Calculated properties

gas-phase SiHCl<sub>3</sub> activation by Pt(CH<sub>2</sub>CHCH<sub>2</sub>)<sub>2</sub> through oxidative addition to yield PtH(CH<sub>2</sub>CHCH<sub>2</sub>)<sub>2</sub>(SiCl<sub>3</sub>) by transition-state theory with Eckart tunneling on PW6B95-D3(BJ)//ωB97X-D3(BJ) (remark: the same calculation in ωB97M-V missed its lab check on rates; may be far slower at low pressure) -> log10 of the rate constant in cm³ molecule⁻¹ s⁻¹ (100 °C, high-pressure limit) -19.9, log10 of the rate constant in cm³ molecule⁻¹ s⁻¹ (200 °C, high-pressure limit) -18.9, log10 of the rate constant in cm³ molecule⁻¹ s⁻¹ (300 °C, high-pressure limit) -18.2, log10 of the rate constant in cm³ molecule⁻¹ s⁻¹ (400 °C, high-pressure limit) -17.8
ligand exchange Hf(N(CH<sub>3</sub>)<sub>2</sub>)4(g) + SiCl<sub>4</sub>(g) → Hf(N(CH<sub>3</sub>)<sub>2</sub>)3Cl(g) + SiCl<sub>3</sub>N(CH<sub>3</sub>)<sub>2</sub>(g) by transition-state theory with Eckart tunneling on ωB97M-V//ωB97X-D3(BJ) (remark: not checked against measurements; a far lower saddle may exist; overstated, as the saddle lies below the reactants) -> log10 of the rate constant in cm³ molecule⁻¹ s⁻¹ (100 °C, high-pressure limit) -10.6, log10 of the rate constant in cm³ molecule⁻¹ s⁻¹ (200 °C, high-pressure limit) -11.9, log10 of the rate constant in cm³ molecule⁻¹ s⁻¹ (300 °C, high-pressure limit) -12.8, log10 of the rate constant in cm³ molecule⁻¹ s⁻¹ (400 °C, high-pressure limit) -13.3
vapor-phase ligand metathesis of SiH(OCH<sub>3</sub>)<sub>3</sub> with AlH<sub>3</sub> giving SiH<sub>2</sub>(OCH<sub>3</sub>)<sub>2</sub> and AlH<sub>2</sub>(CH<sub>3</sub>O) by transition-state theory with Eckart tunneling on CCSD(T)//ωB97X-D3(BJ) (remark: not checked against measurements; overstated, as the saddle lies below the reactants) -> log10 of the rate constant in cm³ molecule⁻¹ s⁻¹ (100 °C, high-pressure limit) -9.9, log10 of the rate constant in cm³ molecule⁻¹ s⁻¹ (200 °C, high-pressure limit) -10.7, log10 of the rate constant in cm³ molecule⁻¹ s⁻¹ (300 °C, high-pressure limit) -11.3, log10 of the rate constant in cm³ molecule⁻¹ s⁻¹ (400 °C, high-pressure limit) -11.6
the gas-phase ligand exchange Rh(EtCp)(chd) + AlCl3 → Rh(chd)Cl + Al(EtCp)Cl2, chd: 1,3-cyclohexadiene by transition-state theory with Eckart tunneling on PBE0-D3(BJ)//ωB97X-D3(BJ) (remark: not checked against measurements; in ωB97M-V at 300 °C it's limited by the products' separation, so only an upper bound; overstated, as the saddle lies below the reactants) -> log10 of the rate constant in cm³ molecule⁻¹ s⁻¹ (100 °C, high-pressure limit) -26.1, log10 of the rate constant in cm³ molecule⁻¹ s⁻¹ (200 °C, high-pressure limit) -22.3, log10 of the rate constant in cm³ molecule⁻¹ s⁻¹ (300 °C, high-pressure limit) -19.8, log10 of the rate constant in cm³ molecule⁻¹ s⁻¹ (400 °C, high-pressure limit) -18.1
gas-phase reaction BBr<sub>3</sub> + (CH<sub>3</sub>)<sub>3</sub>CNH<sub>2</sub> → BBr<sub>2</sub>NHC(CH<sub>3</sub>)<sub>3</sub> + HBr by transition-state theory with Eckart tunneling on r2SCAN-D4//ωB97X-D3(BJ) (remark: the same calculation in ωB97M-V missed its lab check on rates; overstated, as the saddle lies below the reactants) -> log10 of the rate constant in cm³ molecule⁻¹ s⁻¹ (100 °C, high-pressure limit) -12.2, log10 of the rate constant in cm³ molecule⁻¹ s⁻¹ (200 °C, high-pressure limit) -12.9, log10 of the rate constant in cm³ molecule⁻¹ s⁻¹ (300 °C, high-pressure limit) -13.3, log10 of the rate constant in cm³ molecule⁻¹ s⁻¹ (400 °C, high-pressure limit) -13.6
reaction of Ni(acac)2 with SiH<sub>2</sub>I<sub>2</sub> in the gas phase to give Ni(acac)I and SiH<sub>2</sub>IOC(CH<sub>3</sub>)(CHC(CH<sub>3</sub>)(O)), acac: acetylacetonate by transition-state theory with Eckart tunneling on PW6B95-D3(BJ)//ωB97X-D3(BJ) (remark: not checked against measurements; a ground state's spin is unsure; overstated, as the saddle lies below the reactants) -> log10 of the rate constant in cm³ molecule⁻¹ s⁻¹ (100 °C, high-pressure limit) -17.3, log10 of the rate constant in cm³ molecule⁻¹ s⁻¹ (200 °C, high-pressure limit) -17.2, log10 of the rate constant in cm³ molecule⁻¹ s⁻¹ (300 °C, high-pressure limit) -17.2, log10 of the rate constant in cm³ molecule⁻¹ s⁻¹ (400 °C, high-pressure limit) -17.1
the gas-phase protolysis MoO(OH)Cl3 + H2O → MoO(OH)2Cl2 + HCl by transition-state theory with Eckart tunneling on CCSD(T)//ωB97X-D3(BJ) (remark: the same calculation in ωB97M-V missed its lab check on rates; its basis overbinds saddles with such heavy atoms, so the barrier is probably too low) -> log10 of the rate constant in cm³ molecule⁻¹ s⁻¹ (100 °C, high-pressure limit) -15.0, log10 of the rate constant in cm³ molecule⁻¹ s⁻¹ (200 °C, high-pressure limit) -14.8, log10 of the rate constant in cm³ molecule⁻¹ s⁻¹ (300 °C, high-pressure limit) -14.7, log10 of the rate constant in cm³ molecule⁻¹ s⁻¹ (400 °C, high-pressure limit) -14.5
the gas-phase abstraction V(N(CH3)2)4 + CH3 → V(CH3NCH2)(N(CH3)2)3 + CH4 by transition-state theory with Eckart tunneling on PBE0-D3(BJ)//ωB97X-D3(BJ) (remark: not checked against measurements) -> log10 of the rate constant in cm³ molecule⁻¹ s⁻¹ (100 °C, high-pressure limit) -14.4, log10 of the rate constant in cm³ molecule⁻¹ s⁻¹ (200 °C, high-pressure limit) -14.1, log10 of the rate constant in cm³ molecule⁻¹ s⁻¹ (300 °C, high-pressure limit) -13.8, log10 of the rate constant in cm³ molecule⁻¹ s⁻¹ (400 °C, high-pressure limit) -13.6
gas-phase protolysis Ir(acac)3 + CH3OH → Ir(CH3O)(acac)2 + Hacac, Hacac: acetylacetone (enol), acac: acetylacetonate by transition-state theory with Eckart tunneling on ωB97M-V//ωB97X-D3(BJ) (remark: this method missed its lab check on rates; in ωB97M-V at 300 °C it's limited by the products' separation, so only an upper bound) -> log10 of the rate constant in cm³ molecule⁻¹ s⁻¹ (100 °C, high-pressure limit) -31.2, log10 of the rate constant in cm³ molecule⁻¹ s⁻¹ (200 °C, high-pressure limit) -26.0, log10 of the rate constant in cm³ molecule⁻¹ s⁻¹ (300 °C, high-pressure limit) -22.6, log10 of the rate constant in cm³ molecule⁻¹ s⁻¹ (400 °C, high-pressure limit) -20.7
gas-phase reaction WH(CH<sub>3</sub>)<sub>5</sub> + H<sub>2</sub> → WH<sub>2</sub>(CH<sub>3</sub>)<sub>4</sub> + CH<sub>4</sub> by transition-state theory with Eckart tunneling on r2SCAN-D4//ωB97X-D3(BJ) (remark: the same calculation in ωB97M-V missed its lab check on rates) -> log10 of the rate constant in cm³ molecule⁻¹ s⁻¹ (100 °C, high-pressure limit) -17.2, log10 of the rate constant in cm³ molecule⁻¹ s⁻¹ (200 °C, high-pressure limit) -16.2, log10 of the rate constant in cm³ molecule⁻¹ s⁻¹ (300 °C, high-pressure limit) -15.6, log10 of the rate constant in cm³ molecule⁻¹ s⁻¹ (400 °C, high-pressure limit) -15.1
the gas-phase oxidative addition Rh(Me-amd)(CO)2 + Si2H6 → Rh(Me-amd)(SiH3)2(CO)2, Me-amd: N,N'-dimethylacetamidinate by transition-state theory with Eckart tunneling on PBE0-D3(BJ)//ωB97X-D3(BJ) (remark: the same calculation in ωB97M-V missed its lab check on rates; may be far slower at low pressure) -> log10 of the rate constant in cm³ molecule⁻¹ s⁻¹ (100 °C, high-pressure limit) -20.7, log10 of the rate constant in cm³ molecule⁻¹ s⁻¹ (200 °C, high-pressure limit) -19.5, log10 of the rate constant in cm³ molecule⁻¹ s⁻¹ (300 °C, high-pressure limit) -18.7, log10 of the rate constant in cm³ molecule⁻¹ s⁻¹ (400 °C, high-pressure limit) -18.1
the gas-phase protolysis GeCl4 + CH3SH → GeCl3SCH3 + HCl by transition-state theory with Eckart tunneling on CCSD(T)//ωB97X-D3(BJ) (remark: the same calculation in ωB97M-V missed its lab check on rates; its basis overbinds saddles with such heavy atoms, so the barrier is probably too low) -> log10 of the rate constant in cm³ molecule⁻¹ s⁻¹ (100 °C, high-pressure limit) -29.0, log10 of the rate constant in cm³ molecule⁻¹ s⁻¹ (200 °C, high-pressure limit) -25.8, log10 of the rate constant in cm³ molecule⁻¹ s⁻¹ (300 °C, high-pressure limit) -23.8, log10 of the rate constant in cm³ molecule⁻¹ s⁻¹ (400 °C, high-pressure limit) -22.3
the gas-phase silylation Hf(N(CH3)2)3Cp + SiH4 → Hf(N(CH3)2)2(SiH3)Cp + HN(CH3)2 by transition-state theory with Eckart tunneling on PW6B95-D3(BJ)//ωB97X-D3(BJ) (remark: not checked against measurements) -> log10 of the rate constant in cm³ molecule⁻¹ s⁻¹ (100 °C, high-pressure limit) -30.0, log10 of the rate constant in cm³ molecule⁻¹ s⁻¹ (200 °C, high-pressure limit) -26.6, log10 of the rate constant in cm³ molecule⁻¹ s⁻¹ (300 °C, high-pressure limit) -24.3, log10 of the rate constant in cm³ molecule⁻¹ s⁻¹ (400 °C, high-pressure limit) -22.7
the gas-phase ligand exchange RhF6 + SiCl4 → RhClF5 + SiCl3F by transition-state theory with Eckart tunneling on PW6B95-D3(BJ)//ωB97X-D3(BJ) (remark: not checked against measurements; in ωB97M-V at 300 °C it's limited by collisions, so only an upper bound; overstated, as the saddle lies below the reactants; a second search found a slower path, over a saddle) -> log10 of the rate constant in cm³ molecule⁻¹ s⁻¹ (100 °C, high-pressure limit) -9.6, log10 of the rate constant in cm³ molecule⁻¹ s⁻¹ (200 °C, high-pressure limit) -9.6, log10 of the rate constant in cm³ molecule⁻¹ s⁻¹ (300 °C, high-pressure limit) -9.7, log10 of the rate constant in cm³ molecule⁻¹ s⁻¹ (400 °C, high-pressure limit) -10.0
abstraction reaction O + Rh(Me-amd)(CO)<sub>2</sub> → OH + Rh(CH<sub>3</sub>NC(CH<sub>3</sub>)NCH<sub>2</sub>)(CO)<sub>2</sub> (gas phase), Me-amd: N,N'-dimethylacetamidinate by transition-state theory with Eckart tunneling on ωB97M-V//ωB97X-D3(BJ) (remark: not checked against measurements; in ωB97M-V at 300 °C it's limited by collisions, so only an upper bound; overstated, as the saddle lies below the reactants; the pair may be trapped as a complex) -> log10 of the rate constant in cm³ molecule⁻¹ s⁻¹ (100 °C, high-pressure limit) -9.2, log10 of the rate constant in cm³ molecule⁻¹ s⁻¹ (200 °C, high-pressure limit) -9.2, log10 of the rate constant in cm³ molecule⁻¹ s⁻¹ (300 °C, high-pressure limit) -9.4, log10 of the rate constant in cm³ molecule⁻¹ s⁻¹ (400 °C, high-pressure limit) -9.7
gas-phase reaction Mo(cyclo[CH2CHCHCHCHCHCH])(CO)2 + Si(OH)(OSiH3)3 → MoH(OSi(OSiH3)3)(cyclo[CH2CHCHCHCHCHCH])(CO)2, second reactant: a molecular model of a lone silanol; surface modeled: silica by transition-state theory with Eckart tunneling on PW6B95-D3(BJ)//ωB97X-D3(BJ) (remark: not checked against measurements; overstated, as the saddle lies below the reactants) -> log10 of the rate constant in cm³ molecule⁻¹ s⁻¹ (100 °C, high-pressure limit) -16.4, log10 of the rate constant in cm³ molecule⁻¹ s⁻¹ (200 °C, high-pressure limit) -16.5, log10 of the rate constant in cm³ molecule⁻¹ s⁻¹ (300 °C, high-pressure limit) -16.6, log10 of the rate constant in cm³ molecule⁻¹ s⁻¹ (400 °C, high-pressure limit) -16.6
the gas-phase oxidative addition TaHCp2 + CH4 → TaH2(CH3)Cp2 by transition-state theory with Eckart tunneling on PBE0-D3(BJ)//ωB97X-D3(BJ) (remark: the same calculation in ωB97M-V missed its lab check on rates; needs a change of spin, so may be far slower; may be far slower at low pressure; strong spin-orbit coupling is left out) -> log10 of the rate constant in cm³ molecule⁻¹ s⁻¹ (100 °C, singlet path, high-pressure limit) -17.8, log10 of the rate constant in cm³ molecule⁻¹ s⁻¹ (200 °C, singlet path, high-pressure limit) -17.0, log10 of the rate constant in cm³ molecule⁻¹ s⁻¹ (300 °C, singlet path, high-pressure limit) -16.5, log10 of the rate constant in cm³ molecule⁻¹ s⁻¹ (400 °C, singlet path, high-pressure limit) -16.0
the gas-phase ligand exchange MoCp(CO)2(NO) + Al(CH3)3 → Mo(CH3)(CO)2(NO) + Al(CH3)2Cp by transition-state theory with Eckart tunneling on PBE0-D3(BJ)//ωB97X-D3(BJ) (ωB97X-V for some structures) (remark: not checked against measurements) -> log10 of the rate constant in cm³ molecule⁻¹ s⁻¹ (100 °C, high-pressure limit) -41.2, log10 of the rate constant in cm³ molecule⁻¹ s⁻¹ (200 °C, high-pressure limit) -35.7, log10 of the rate constant in cm³ molecule⁻¹ s⁻¹ (300 °C, high-pressure limit) -32.2, log10 of the rate constant in cm³ molecule⁻¹ s⁻¹ (400 °C, high-pressure limit) -29.6
gas-phase ligand transfer Sb(N(CH<sub>3</sub>)<sub>2</sub>)3 + BH<sub>3</sub> -> SbH(N(CH<sub>3</sub>)<sub>2</sub>)2 + BH<sub>2</sub>N(CH<sub>3</sub>)<sub>2</sub> by transition-state theory with Eckart tunneling on PW6B95-D3(BJ)//ωB97X-D3(BJ) (remark: not checked against measurements; in ωB97M-V at 300 °C it's limited by collisions, so only an upper bound; overstated, as the saddle lies below the reactants) -> log10 of the rate constant in cm³ molecule⁻¹ s⁻¹ (100 °C, high-pressure limit) -9.2, log10 of the rate constant in cm³ molecule⁻¹ s⁻¹ (200 °C, high-pressure limit) -9.2, log10 of the rate constant in cm³ molecule⁻¹ s⁻¹ (300 °C, high-pressure limit) -9.1, log10 of the rate constant in cm³ molecule⁻¹ s⁻¹ (400 °C, high-pressure limit) -9.1
gas-phase ligand exchange Ni(acac)2 + SiH3N(CH3)2 → Ni(N(CH3)2)(acac) + SiH3OC(CH3)(CHC(CH3)(O)), acac: acetylacetonate by transition-state theory with Eckart tunneling on r2SCAN-D4//ωB97X-D3(BJ) (remark: not checked against measurements; a ground state's spin is unsure; a far lower saddle may exist) -> log10 of the rate constant in cm³ molecule⁻¹ s⁻¹ (100 °C, high-pressure limit) -24.7, log10 of the rate constant in cm³ molecule⁻¹ s⁻¹ (200 °C, high-pressure limit) -23.1, log10 of the rate constant in cm³ molecule⁻¹ s⁻¹ (300 °C, high-pressure limit) -22.1, log10 of the rate constant in cm³ molecule⁻¹ s⁻¹ (400 °C, high-pressure limit) -21.3
oxidative addition reaction PtCl2(CO) + HBr → PtHBrCl2(CO) in the gas phase by transition-state theory with Eckart tunneling on PBE0-D3(BJ)//ωB97X-D3(BJ) (remark: the same calculation in ωB97M-V missed its lab check on rates; overstated, as the saddle lies below the reactants; may be far slower at low pressure) -> log10 of the rate constant in cm³ molecule⁻¹ s⁻¹ (100 °C, high-pressure limit) -11.9, log10 of the rate constant in cm³ molecule⁻¹ s⁻¹ (200 °C, high-pressure limit) -12.2, log10 of the rate constant in cm³ molecule⁻¹ s⁻¹ (300 °C, high-pressure limit) -12.3, log10 of the rate constant in cm³ molecule⁻¹ s⁻¹ (400 °C, high-pressure limit) -12.4
the gas-phase protolysis RuF5 + (CH3)3CNH2 → Ru((CH3)3CNH)F4 + HF by transition-state theory with Eckart tunneling on PBE0-D3(BJ)//ωB97X-D3(BJ) (remark: the same calculation in ωB97M-V missed its lab check on rates; in ωB97M-V at 300 °C it's limited by collisions, so only an upper bound; needs a change of spin, so may be far slower; overstated, as the saddle lies below the reactants) -> log10 of the rate constant in cm³ molecule⁻¹ s⁻¹ (100 °C, quartet path, high-pressure limit) -9.5, log10 of the rate constant in cm³ molecule⁻¹ s⁻¹ (200 °C, quartet path, high-pressure limit) -9.5, log10 of the rate constant in cm³ molecule⁻¹ s⁻¹ (300 °C, quartet path, high-pressure limit) -9.4, log10 of the rate constant in cm³ molecule⁻¹ s⁻¹ (400 °C, quartet path, high-pressure limit) -9.4
gas-phase reaction Rh(CH<sub>2</sub>CHCH<sub>2</sub>)<sub>3</sub> + PH<sub>3</sub> → Rh(CH<sub>2</sub>CHCH<sub>2</sub>)<sub>2</sub>(PH<sub>2</sub>) + CH<sub>3</sub>CHCH<sub>2</sub> by transition-state theory with Eckart tunneling on ωB97M-V//ωB97X-D3(BJ) (remark: this method missed its lab check on rates) -> log10 of the rate constant in cm³ molecule⁻¹ s⁻¹ (100 °C, high-pressure limit) -21.2, log10 of the rate constant in cm³ molecule⁻¹ s⁻¹ (200 °C, high-pressure limit) -19.8, log10 of the rate constant in cm³ molecule⁻¹ s⁻¹ (300 °C, high-pressure limit) -18.8, log10 of the rate constant in cm³ molecule⁻¹ s⁻¹ (400 °C, high-pressure limit) -18.1
the gas-phase protolysis YCp3 + CH3OH → Y(CH3O)Cp2 + CpH by transition-state theory with Eckart tunneling on r2SCAN-D4//ωB97X-D3(BJ) (remark: the same calculation in ωB97M-V missed its lab check on rates) -> log10 of the rate constant in cm³ molecule⁻¹ s⁻¹ (100 °C, high-pressure limit) -11.9, log10 of the rate constant in cm³ molecule⁻¹ s⁻¹ (200 °C, high-pressure limit) -12.3, log10 of the rate constant in cm³ molecule⁻¹ s⁻¹ (300 °C, high-pressure limit) -12.5, log10 of the rate constant in cm³ molecule⁻¹ s⁻¹ (400 °C, high-pressure limit) -12.7
gas-phase oxygen transfer WCp2 + N2O → WOCp2 + N2 by transition-state theory with Eckart tunneling on PW6B95-D3(BJ)//ωB97X-D3(BJ) (remark: the same calculation in ωB97M-V missed its lab check on rates; spin-contaminated; needs a change of spin, so may be far slower; strong spin-orbit coupling is left out; a far lower saddle may exist) -> log10 of the rate constant in cm³ molecule⁻¹ s⁻¹ (100 °C, singlet path, high-pressure limit) -19.4, log10 of the rate constant in cm³ molecule⁻¹ s⁻¹ (200 °C, singlet path, high-pressure limit) -18.2, log10 of the rate constant in cm³ molecule⁻¹ s⁻¹ (300 °C, singlet path, high-pressure limit) -17.3, log10 of the rate constant in cm³ molecule⁻¹ s⁻¹ (400 °C, singlet path, high-pressure limit) -16.8
vapor-phase ligand metathesis of GeH<sub>4</sub> with SiCl<sub>4</sub> giving GeH<sub>3</sub>Cl and SiHCl<sub>3</sub> by transition-state theory with Eckart tunneling on r2SCAN-D4//ωB97X-D3(BJ) (remark: not checked against measurements) -> log10 of the rate constant in cm³ molecule⁻¹ s⁻¹ (100 °C, high-pressure limit) -39.8, log10 of the rate constant in cm³ molecule⁻¹ s⁻¹ (200 °C, high-pressure limit) -34.1, log10 of the rate constant in cm³ molecule⁻¹ s⁻¹ (300 °C, high-pressure limit) -30.4, log10 of the rate constant in cm³ molecule⁻¹ s⁻¹ (400 °C, high-pressure limit) -27.7
gas-phase reaction MoH2Cp2 + Si(OCH3)(OSiH3)3 → MoH(CH3O)Cp2 + SiH(OSiH3)3, second reactant: a molecular model of a methoxy group; surface modeled: silica by transition-state theory with Eckart tunneling on PBE0-D3(BJ)//ωB97X-D3(BJ) (remark: not checked against measurements) -> log10 of the rate constant in cm³ molecule⁻¹ s⁻¹ (100 °C, high-pressure limit) -42.5, log10 of the rate constant in cm³ molecule⁻¹ s⁻¹ (200 °C, high-pressure limit) -37.3, log10 of the rate constant in cm³ molecule⁻¹ s⁻¹ (300 °C, high-pressure limit) -33.8, log10 of the rate constant in cm³ molecule⁻¹ s⁻¹ (400 °C, high-pressure limit) -31.3
gas-phase ligand exchange Cu(P(CH3)3)(acac) + SiH3N(CH3)2 → Cu(N(CH3)2)(P(CH3)3) + SiH3OC(CH3)(CHC(CH3)(O)), acac: acetylacetonate by transition-state theory with Eckart tunneling on r2SCAN-D4//ωB97X-D3(BJ) (remark: not checked against measurements; in ωB97M-V at 300 °C it's limited by the products' separation, so only an upper bound) -> log10 of the rate constant in cm³ molecule⁻¹ s⁻¹ (100 °C, high-pressure limit) -26.4, log10 of the rate constant in cm³ molecule⁻¹ s⁻¹ (200 °C, high-pressure limit) -22.7, log10 of the rate constant in cm³ molecule⁻¹ s⁻¹ (300 °C, high-pressure limit) -20.4, log10 of the rate constant in cm³ molecule⁻¹ s⁻¹ (400 °C, high-pressure limit) -19.2
gas-phase oxidative addition Ir(acac)(cod) + SiH<sub>2</sub>Cl<sub>2</sub> -> Ir(SiH<sub>2</sub>Cl)(acac)(cod)Cl (acac = acetylacetonate, cod = 1,5-cyclooctadiene), acac: acetylacetonate, cod: 1,5-cyclooctadiene by transition-state theory with Eckart tunneling on PBE0-D3(BJ)//ωB97X-D3(BJ) (remark: the same calculation in ωB97M-V missed its lab check on rates; may be far slower at low pressure) -> log10 of the rate constant in cm³ molecule⁻¹ s⁻¹ (100 °C, high-pressure limit) -21.0, log10 of the rate constant in cm³ molecule⁻¹ s⁻¹ (200 °C, high-pressure limit) -20.0, log10 of the rate constant in cm³ molecule⁻¹ s⁻¹ (300 °C, high-pressure limit) -19.2, log10 of the rate constant in cm³ molecule⁻¹ s⁻¹ (400 °C, high-pressure limit) -18.7
reaction Sn(CH<sub>3</sub>)<sub>4</sub>(g) + Si<sub>2</sub>H<sub>6</sub>(g) → Sn(SiH<sub>3</sub>)(CH<sub>3</sub>)<sub>3</sub>(g) + SiH<sub>3</sub>CH<sub>3</sub>(g) by transition-state theory with Eckart tunneling on PBE0-D3(BJ)//ωB97X-D3(BJ) (remark: not checked against measurements) -> log10 of the rate constant in cm³ molecule⁻¹ s⁻¹ (100 °C, high-pressure limit) -51.1, log10 of the rate constant in cm³ molecule⁻¹ s⁻¹ (200 °C, high-pressure limit) -43.4, log10 of the rate constant in cm³ molecule⁻¹ s⁻¹ (300 °C, high-pressure limit) -38.4, log10 of the rate constant in cm³ molecule⁻¹ s⁻¹ (400 °C, high-pressure limit) -34.8
vapor-phase ligand metathesis of SiH<sub>2</sub>(CH<sub>3</sub>)<sub>2</sub> with AlH<sub>3</sub> giving SiH<sub>3</sub>CH<sub>3</sub> and AlH<sub>2</sub>(CH<sub>3</sub>) by transition-state theory with Eckart tunneling on CCSD(T)//ωB97X-D3(BJ) (remark: not checked against measurements) -> log10 of the rate constant in cm³ molecule⁻¹ s⁻¹ (100 °C, high-pressure limit) -26.2, log10 of the rate constant in cm³ molecule⁻¹ s⁻¹ (200 °C, high-pressure limit) -23.6, log10 of the rate constant in cm³ molecule⁻¹ s⁻¹ (300 °C, high-pressure limit) -21.8, log10 of the rate constant in cm³ molecule⁻¹ s⁻¹ (400 °C, high-pressure limit) -20.5
gas-phase reaction Mo(cyclo[CH2CHCHCHCHCHCH])(CO)2 + Si(CH3)(OSiH3)3 → Mo(cyclo[CH2CHCHCHCHCHCH])(Si(OSiH3)3)(CH3)(CO)2, second reactant: a molecular model of a methyl; surface modeled: a low-k organosilicate by transition-state theory with Eckart tunneling on r2SCAN-D4//ωB97X-D3(BJ) (remark: not checked against measurements) -> log10 of the rate constant in cm³ molecule⁻¹ s⁻¹ (100 °C, high-pressure limit) -20.9, log10 of the rate constant in cm³ molecule⁻¹ s⁻¹ (200 °C, high-pressure limit) -20.2, log10 of the rate constant in cm³ molecule⁻¹ s⁻¹ (300 °C, high-pressure limit) -19.8, log10 of the rate constant in cm³ molecule⁻¹ s⁻¹ (400 °C, high-pressure limit) -19.4